Calculated properties

Calculations on Ti$_2$HfS$_3$ (P$\bar{6}$2c, #190) with SCAN (remark: doubtful: it includes the strain energy of another functional's geometry) yield a ΔE$_{mix}$ vs. P$\bar{6}$m2 TiS and P$\bar{6}$m2 HfS of 9.645 meV atom⁻¹.